First-principles data

stannite-type Cu₂MnGeSe₄(001) surface, slab: large by r²SCAN → oxygen adsorption energy calculated with the r²SCAN functional 1.98 eV, DFT-r2SCAN OOH adsorption energy 4.28 eV, E_ads(O) − E_ads(OOH) (r²SCAN) -2.30 eV
hexagonal Mn₃Ga(0001) surface, slab: large by r²SCAN → oxygen adsorption energy calculated with the r²SCAN functional -1.56 eV
MnNi₅P(112) surface in P4/mmm, #123, slab: large by r²SCAN → oxygen adsorption energy calculated with the r²SCAN functional -0.45 eV
Pd₃Se₄(111) surface in Fd3̄m, #227, slab: large by r²SCAN → oxygen adsorption energy calculated with the r²SCAN functional 1.91 eV